- zircon-type hafnium silicate, pair made of silicon-site phosphorus and hafnium-site titanium, charge +1, C2v symmetry: RPBE at r2SCAN's lattice average P–O bond length over 4 bonds to the defect P 1.550 angstrom